Calculated properties

compound & space group & system & functional & result \\
\hline
AuPd₂Ca₃ & Cmmm, #65 & - & r²SCAN & unscreened plasma energy of free electrons 4.99 eV; least unscreened plasma energy over polarisations 4.82 eV; lowest plasmon 10.51 eV; plasmonic quality −ε1/ε2 at 633 nm 1.5; sunlight absorbed by an opaque piece 31 %; daylight through a 10 nm film 47 % \\
URb₂Br₅F & Cm, #8 & - & r2SCAN+U & electrons per atom (filled shells, Rb 4p) 6.0; band centre from the valence band top (filled shells, Rb 4p) -10.29 eV; electrons per atom (filled shells, U 6d) 1.7; band centre from the valence band top (filled shells, U 6d) -3.06 eV; electrons per atom (filled shells, U 5f) 2.8; band centre from the valence band top (filled shells, U 5f) -0.77 eV \\
HfO₅S & C2/c, #15 & - & r²SCAN & mean electron effective mass 2.40 m_e \\
CuNi₂Y₅ & I4/mcm, #140 & - & r²SCAN & mean Bader basin volume (Y) 19.7 Å³; mean Bader basin volume (Ni) 26.9 Å³; mean Bader basin volume (Cu) 33.9 Å³ \\
SnRh₂Ba & Pmmn, #59 & - & r²SCAN & formation energy -0.47 eV/atom \\
Cu2Al3 & R-3m & - & r²SCAN & colour CIELAB (L*) 89; colour CIELAB (a*) 2; colour CIELAB (b*) 2; colour CIELAB (C*) 3 \\
LaSe₂S & Cmcm, #63 & - & r2SCAN+rVV10 & quadrupole coupling size (S) 2.67 MHz; highest NQR line (S) 1.34 MHz \\
SrAlVO5 & C2/c & - & r²SCAN & nearest neighbours (V–O) 1.70 Å; nearest neighbours (Al–O) 1.79 Å; nearest neighbours (Sr–O) 2.43 Å \\
VMn₂Na₂Se₄ & C2/m, #12 & - & r²SCAN & energy above hull 33 meV/atom; cohesive energy 3.69 eV/atom; density 4.42 g/cm³ \\
TiCl3 & P31 & - & r2SCAN+U+rVV10 & gap slope with pressure -75.4 meV/GPa; computed gap slope with log volume 1.28 eV; computed least direct gap slope with log volume 1.35 eV; log moment slope with log volume 0.08; hydrostatic bulk modulus 16.9 GPa \\
Ba4CdRe2O12 & R3m & - & HSE & computed least direct gap 3.33 eV; computed band gap with spin-orbit coupling 3.27 eV; computed least direct gap with spin-orbit coupling 3.27 eV \\
TiTa2Ir & P42/mmc & 193Ir Mössbauer spectrum & r²SCAN & isomer shift against Ir metal (Ir) 1.59 mm/s \\
PtLi₅O₄ & P-1, #2 & - & r²SCAN & electron density of states mass 16 m_e; effective density of conduction states at 300 K 1.6e+21 per cm³; distance to the next conduction band of its spin 2.74 eV; hole mass 3.6 m_e; hole density of states mass 3.7 m_e; effective density of valence states at 300 K 1.8e+20 per cm³ \\
Ca2IrC2 & P-3m1 & - & r²SCAN & absorption of a small sphere in water (400 to 700 nm) 15 μm²/μm³; absorption of a small sphere in water (700 to 1350 nm) 11 μm²/μm³ \\
MgCa₂AsN & P4/mmm, #123 & - & r²SCAN & reflectance (450 nm) 32 %; reflectance (550 nm) 28 %; reflectance (633 nm) 27 %; reflectance (650 nm) 27 % \\
IrSr₂C & Immm, #71 & - & r2SCAN+rVV10 & elastic constant (C44) 7.7 GPa; elastic constant (C55) 5.5 GPa; elastic constant (C66) 8.4 GPa \\